Computed values

Task: estimate the PBE+D3(BJ) result for In3GaSe2S2 (P3m1).
Answer: m<sub>h</sub>* (harmonic average over directions) 0.225 m_e

Task: estimate the PBEsol result for Al<sub>2</sub>LaYO<sub>6</sub> (R-3, #148) (2 + 2 superlattice) (remark: doubtful).
Answer: m<sub>h</sub>* (harmonic average over directions) 1.675 m_e

Q: What does PBE give for Mg4SSeTe2 (P4mm) (remark: doubtful)?
A: The m<sub>h</sub>* (harmonic average over directions) is 0.607 m_e.

Q: What does PBEsol give for ceria (CeO<sub>2</sub>) (Fm-3m, #225)?
A: The m<sub>h</sub>* (harmonic average over directions) is 1.358 m_e.

Q: What does PBE give for Zn<sub>4</sub>S<sub>2</sub>TeSe (P-4m2, #115) (3 + 3 superlattice)?
A: The m<sub>h</sub>* (harmonic average over directions) is 0.357 m_e.

Task: estimate the PBE result for CsRbBr<sub>2</sub> (P4/mmm, #123) (3 + 3 superlattice) (remark: doubtful: the result may have an error that comes from the set-up or the analysis).
Answer: m<sub>h</sub>* (harmonic average over directions) 2.156 m_e

Q: What does LDA give for WMoS<sub>2</sub>TeSe (P3m1, #156) (1 + 1 superlattice)?
A: The m<sub>h</sub>* (harmonic average over directions) is 0.859 m_e.

Q: What does r2SCAN give for CdZnSeS (P-4m2, #115) (4 + 4 superlattice)?
A: The m<sub>h</sub>* (harmonic average over directions) is 0.373 m_e.

Task: estimate the r2SCAN result for K2TeCl6 (Fm-3m).
Answer: m<sub>h</sub>* (harmonic average over directions) 1.797 m_e

Task: estimate the r2SCAN+D3(BJ) result for W<sub>4</sub>S<sub>4</sub>Se<sub>3</sub>Te (Pm, #6).
Answer: m<sub>h</sub>* (harmonic average over directions) 0.794 m_e

Q: What does PBE+D3(BJ) give for WMoS<sub>2</sub>Te<sub>2</sub> (P3m1, #156)?
A: The m<sub>h</sub>* (harmonic average over directions) is 0.856 m_e.

Task: estimate the PBE result for Mg<sub>4</sub>SSe<sub>2</sub>Te (I-42m, #121).
Answer: m<sub>h</sub>* (harmonic average over directions) 0.621 m_e

Task: estimate the r2SCAN result for LaBiTe2F2 (P3m1) (2 + 2 superlattice).
Answer: m<sub>h</sub>* (harmonic average over directions) 0.914 m_e

Q: What does r2SCAN+rVV10 give for SnGe<sub>3</sub>S<sub>2</sub>TeSe (Pm, #6) (1 + 1 superlattice)?
A: The m<sub>h</sub>* (harmonic average over directions) is 0.938 m_e.

Q: What does GLLB-SC give for Si<sub>2</sub>TeS<sub>3</sub> (C2, #5) (remark: doubtful)?
A: The m<sub>h</sub>* (harmonic average over directions) is 2.106 m_e.

Task: estimate the PBE result for NaAgCl<sub>2</sub> (P4/mmm, #123) (1 + 1 superlattice).
Answer: m<sub>h</sub>* (harmonic average over directions) 0.704 m_e

Task: estimate the r2SCAN result for HfZrSiGeO<sub>8</sub> (P2, #3) (2 + 2 superlattice).
Answer: m<sub>h</sub>* (harmonic average over directions) 1.523 m_e

Task: estimate the LDA result for Sn2SeS3 (C2) (remark: doubtful).
Answer: m<sub>h</sub>* (harmonic average over directions) 1.744 m_e

Task: estimate the PBE result for YTlOSe (Pmm2).
Answer: m<sub>h</sub>* (harmonic average over directions) 0.560 m_e

Q: What does WC give for PbHfO<sub>3</sub> (P4mm, #99)?
A: The m<sub>h</sub>* (harmonic average over directions) is 0.554 m_e.

Q: What does LDA give for Ag<sub>2</sub>YInTe<sub>4</sub> (P222<sub>1</sub>, #17) (2 + 2 superlattice)?
A: The m<sub>h</sub>* (harmonic average over directions) is 0.373 m_e.

Q: What does LDA give for wurtzite ZnSe?
A: The m<sub>h</sub>* (harmonic average over directions) is 0.250 m_e.
Experiment gives ZnSe (phase not stated) a hole mass of 0.6 m_e (300 K, zincblende and wurtzite not distinguished).

Q: What does PBE give for monoclinic ordered PbSnSe₀.₅S₀.₅Te (Pm) (periodic 1/1 multilayer) (remark: doubtful: the gap is so narrow that the bands may be inverted)?
A: The m<sub>h</sub>* (harmonic average over directions) is 0.105 m_e.

Task: estimate the WC result for Ga<sub>2</sub>Al<sub>2</sub>Se<sub>3</sub>S<sub>3</sub> (P1, #1) (2 + 2 superlattice).
Answer: m<sub>h</sub>* (harmonic average over directions) 1.377 m_e

Q: What does PBE give for CsAuO (Cmcm, #63) (remark: doubtful)?
A: The m<sub>h</sub>* (harmonic average over directions) is 1.987 m_e.

Q: What does r2SCAN give for In<sub>2</sub>PAs (P-4m2, #115)?
A: The m<sub>h</sub>* (harmonic average over directions) is 0.102 m_e, the isotropic shear modulus μ (Hill approximation) is 31.50 GPa, the Young's modulus E in the Hill approximation is 80.98 GPa, the C<sub>11</sub> is 112.1 GPa, the C<sub>12</sub> is 27.61 GPa and the C<sub>13</sub> is 49.17 GPa.

Task: estimate the PBEsol result for wurtzite CdTe.
Answer: m<sub>h</sub>* (harmonic average over directions) 0.144 m_e
Measurements on CdTe (zincblende, F-43m) find a hole mass of 0.66 m_e.

Q: What does r2SCAN give for Li<sub>2</sub>TaNbO<sub>6</sub> (R3, #146) (1 + 1 superlattice)?
A: The m<sub>h</sub>* (harmonic average over directions) is 2.071 m_e.

Task: estimate the PBE result for Mg<sub>6</sub>SSe<sub>5</sub> (Cm, #8) (remark: doubtful).
Answer: m<sub>h</sub>* (harmonic average over directions) 0.551 m_e

Task: estimate the PBE result for MgCd<sub>3</sub>Se<sub>2</sub>S<sub>2</sub> (P-42m, #111) (2 + 2 superlattice).
Answer: m<sub>h</sub>* (harmonic average over directions) 0.340 m_e

Task: estimate the PBE+D3(BJ) result for In2AlGaSSe3 (P3m1) (2 + 2 superlattice).
Answer: m<sub>h</sub>* (harmonic average over directions) 0.281 m_e

Q: What does PBEsol give for Pb<sub>3</sub>CdTe<sub>2</sub>Se<sub>2</sub> (Cm, #8) (1 + 1 superlattice)?
A: The m<sub>h</sub>* (harmonic average over directions) is 0.162 m_e.